DFT results

When one N2 molecule in bond-switch-generated a-SiO2 of normal density (at the bottleneck of one simulation cell, within a ring of 7 Si and 7 O, centered 2.32 Å from the nearest atom of the unperturbed glass, shortest contact N···O 2.53 Å) is calculated with transition-state theory on r²SCAN+rVV10 (remark: this method missed its lab check on average over such films; the glass is a bond-switching model; uncertain by an order of magnitude or more; this model of silica is too open, and so too permeable), the log₁₀[P/(mol m⁻¹ s⁻¹ Pa⁻¹)] (that cell, dilute gas, 25 °C) is -33.0, the log₁₀[P/(mol m⁻¹ s⁻¹ Pa⁻¹)] (that cell, dilute gas, 200 °C) is -26.4, the log₁₀[P/(mol m⁻¹ s⁻¹ Pa⁻¹)] (that cell, dilute gas, 400 °C) is -23.0 and the log₁₀[P/(mol m⁻¹ s⁻¹ Pa⁻¹)] (that cell, dilute gas, 900 °C) is -19.5.
We ran transition-state theory on r²SCAN+rVV10 on one HCl molecule in amorphous SiOCN with 11 at.% H (Si40O40N18C10H14 model) (bottleneck ring of one model cell (10 Si, 3 C, 2 N, 5 O), center-to-nearest-atom distance 2.26 Å in the undisturbed glass, minimum contact distance 1.34 Å (H···O)) (remark: not checked against measurements; the glass is a bond-switching model; for the intact gas, which may also react with the glass; uncertain by an order of magnitude or more; a real film may be far more permeable) and found that its log₁₀[P/(mol m⁻¹ s⁻¹ Pa⁻¹)] (that cell, dilute gas, 200 °C) is -27.9 and its log₁₀[P/(mol m⁻¹ s⁻¹ Pa⁻¹)] (that cell, dilute gas, 400 °C) is -24.2.